| compound | space group | case | method | remark | result | lab value |
|---|---|---|---|---|---|---|
| Mg2Zn6Se3STe4 | Fmm2 | - | SevenNet-l3i5 (machine-learned potential) | - | Hill shear modulus 19.54 GPa; VRH Young's modulus 51.72 GPa; maximum zone-centre phonon frequency ω_max of the modelled cell 286.9 cm^-1; energy of mixing ΔE_mix (reference states: MgZn₃Se₂Te₂ and MgZn₃S₂Te₂, both in space group Pmm2) 4.895 meV atom⁻¹; ν_H 0.324; polycrystalline longitudinal sound velocity 3.999 km/s | - |
| K4Si2AsP3 | Cm | - | DD-RSH-CAM | - | calculated energy band gap 2.23 eV | - |
| Pd5Sn | R32 | neutral Sn vacancy, 24-atom cell | r2SCAN+rVV10 | - | electronic density of states near the Fermi level (within about 0.4 eV) 1.058 states/eV per atom | - |
| ThSi2-type YSi₂ | I4₁/amd, #141 | Pt incorporated on the Si sublattice (Pt_Si), 1 of 20 replaced | r2SCAN | - | electronic density of states near the Fermi level (within about 0.4 eV) 0.395 states/eV per atom | - |
| lithium gold sulfide (LiAuS₂) | C2/m, #12 | - | PBEsol | doubtful | unit cell dimension a 7.716 Å | - |
| TiNbMoCo | Imm2 | (010) surface, 6.4 Å film | HSE06 | - | calculated energy band gap 0.00 eV | - |
| Sc3Te4 | Pbam | neutral Sc vacancy (site 2 of 2), 28-atom cell, Sc-rich | PBEsol | - | E_f 2.46 eV | - |
| Ga4P3As | Pm | Al substituting for Ga (site 1 of 4), 1 in 16 | PBEsol | - | substitution energy -0.07 eV | - |
| MgPt6Bi | P4/mmm | neutral Mg interstitial, 32-atom cell | HSE06 | - | electronic density of states near the Fermi level (within about 0.4 eV) 0.340 states/eV per atom | - |
| (110) intermetallic MoRu₂Al surface | P4/mmm, #123 | 8.4 Å slab | vdW-DF3-opt1 | - | electronic density of states near the Fermi level (within about 0.2 eV) 0.797 states/eV per atom | - |
| (110) intermetallic CaLa₂Ni₄Ga₂ surface | C2/m, #12 | 7.6 Å slab | r2SCAN | - | work function 2.81 eV | - |
| Mg₄BiSbP₂O₁₂ | Amm2, #38 | - | MACE-MPA-0 (machine-learned potential) | - | formation energy from the elements -2.48 eV per atom | - |
| intermetallic MgYCu | P6̄2m, #189 | Lu incorporated on the Y sublattice (Lu_Y), 5.56% Lu-doped | HSE06 | - | electronic density of states near the Fermi level (within about 0.4 eV) 0.703 states/eV per atom | - |
| ordered Zr₀.₅Ti₀.₅O₂ | Cm, #8 | - | HSE06 | - | energy of mixing ΔE_mix (reference states: TiO₂ and ZrO₂, both in space group C2/m) 31.71 meV atom⁻¹ | - |
| Pt7In | Fm-3m | Ag substituting for In, 1 in 4 | r2SCAN+SOC | - | electronic density of states near the Fermi level (within about 0.4 eV) 0.957 states/eV per atom | - |
| tin sulfide (SnS₂) | Fd3̄m, #227 | - | AM05 | - | calculated largest gap near E_F 1.168 eV; calculated HOMO-LUMO gap 1.168 eV | SnS2 (P-3m1): band gap = 2.31 eV |
| Ca₃Bi₃As₂PSe₂S | P1, #1 | - | HSE06 | - | avg. distance from Se to its 6 NNs 3.022 Å | - |
| (110) Sr₂ZnPAs surface | Cmc2₁, #36 | 16.3 Å slab | PBEsol | - | calculated E_g (direct) 0.727 eV | - |
| intermetallic Zr₂TaRh | P4/mmm, #123 | Sn incorporated on the Ta sublattice (Sn_Ta), 1 of 8 replaced | r2SCAN+SOC | - | electronic density of states near the Fermi level (within about 0.4 eV) 0.849 states/eV per atom | - |
| titanium tantalum boride (Ti₂TaB₆) | P3̄1m, #162 | neutral Ti monovacancy (V_Ti), 54-atom supercell, referenced to the pure elements | PBEsol | - | E_f 3.99 eV | - |
| (100) MgCd₂SSe₂ surface | Imm2, #44 | 12.6 Å slab | PBEsol+D3(BJ) | doubtful: it includes the strain energy of another functional's geometry | surface formation energy 0.62 J/m² | - |
| HfTaC2 | P4/nmm | - | r2SCAN-L | doubtful: it includes the strain energy of another functional's geometry | formation energy from the elements -0.92 eV per atom | - |
| iron thallium sulfide (Fe₂TlS₂) | I4/mmm, #139 | neutral H interstitial (Hᵢ), 25-atom supercell, referenced to the pure elements | BLYP | doubtful: it includes the strain energy of another functional's geometry | E_f 1.33 eV | - |
| NbPtAu | Cmcm | - | r2SCAN | - | unit cell dimension a 2.818 Å; cell parameter along the b axis 15.04 Å; cell parameter along the c axis 4.666 Å; crystal density 16.28 g/cm^3; mean NN distance 2.789 Å; shortest interatomic distance 2.774 Å | - |